Computed values

Formula, Symmetry, Case, Method, Remark, Substitution energy [eV]
Ge4SSe3, Pm, "P substituting for S (site 1 of 2), 1 in 4", DFT (r2SCAN), doubtful: it includes the strain energy of another functional's geometry, 1.5
Hf3Co2Cu3, No. 157, "Rh dopant on a Co site, 1-in-6 replacement", BEEF-vdW, doubtful: it includes the strain energy of another functional's geometry, -0.6
wurtz-stannite MgCu2SiSe4, -, "S dopant on a Se site (site 1 of 3), 1-in-16 replacement", DFT-PBEsol, -, -0.4
Cu2CdGeSSe3, No. 1, "Hg dopant on a Cd site, 1-in-5 replacement", PET-OMAD-S (machine-learned potential), -, 0.7
Y4AgIn, No. 123, "Pd dopant on an Ag site, 1-in-4 replacement", r2SCAN+SOC, -, -1.1
Sc2PbHfO6, R3, "Cd substituting for Sc (site 2 of 2), 1 in 8", TM, doubtful: it includes the strain energy of another functional's geometry, 7.3
Sc3RhPt3, No. 148, "Au dopant on a Rh site (14-fold site), 1-in-4 replacement", DFT (r2SCAN), -, -0.1
hexagonal Cr2N, -, "In dopant on a Cr site, 1-in-18 replacement", DFT (r2SCAN), doubtful, 2.7
Zr3TiRh4, No. 123, "Ta dopant on a Zr site (12-fold site), 1-in-12 replacement", SCAN+rVV10, doubtful: it includes the strain energy of another functional's geometry, 0.7
TaVMo6, No. 123, "Hf dopant on a Ta site, 1-in-4 replacement", DFT-PBEsol, -, 0.4
HfTaSe3Te, P3m1, "Sb substituting for Te, 1 in 4", rVV10, doubtful, 0.8
tsumoite (BiTe), -, "Sr dopant on a Bi site (site 3 of 3), 1-in-18 replacement", r2SCAN+D3(BJ), doubtful, -0.8